{"compound": "Ge6SSe3Te2", "space_group": "P1", "system": "Sb substituting for Te (site 2 of 2), 1 in 8", "method": "HSE06", "substitutional energy [eV]": 0.7}
{"compound": "A15 Cr3Ge", "system": "Ag(Cr), 1 out of 24", "method": "PBEsol", "substitutional energy [eV]": 3.0}